Simulation summary

- Sr2AlSbS5 (space group Cmc2_1, no. 36): r2SCAN conduction-band effective mass along a 0.25 mₑ, electron mass parallel to the b-axis 4.5 mₑ, electron m* (∥ c) 6.0 mₑ
- RbTl2PbBr5 (space group Immm): r2SCAN+rVV10 conduction-band effective mass along a 0.15 mₑ, electron mass parallel to the b-axis 0.95 mₑ, electron m* (∥ c) 1.6 mₑ
- Ca3AsP (space group P2_1/c, no. 14): r2SCAN+rVV10 CB effective mass me* at 13° from the a* direction 0.54 mₑ, electron effective mass at 13° from the c axis 0.57 mₑ, electron mass parallel to the b-axis 1.6 mₑ
- K3TcO3 (space group Cmcm, no. 63): r2SCAN electron mass parallel to the b-axis 11 mₑ, electron m* (∥ c) 22 mₑ, conduction-band effective mass along a 24 mₑ
- Ba3Mn2V4O14F2 (space group C2/m, no. 12): r2SCAN+U electron mass parallel to the b-axis 3.0 mₑ, electron effective mass at 11° from [10−1] 12 mₑ, electron effective mass at 12° from [101] 22 mₑ
- Ca2MgBi2 (space group Ibam, no. 72): r2SCAN+rVV10 conduction-band effective mass along a 0.43 mₑ, electron m* (∥ c) 0.43 mₑ, electron mass parallel to the b-axis 1.5 mₑ
- CrO (space group Cccm, no. 66): r2SCAN+U electron mass parallel to the b-axis 0.51 mₑ, conduction-band effective mass along a 2.9 mₑ, electron m* (∥ c) 5.0 mₑ
- TlAgPuTe3 (space group Cmcm, no. 63): r2SCAN+rVV10 electron m* (∥ c) 2.1 mₑ, conduction-band effective mass along a 3.4 mₑ, electron mass parallel to the b-axis 9.0 mₑ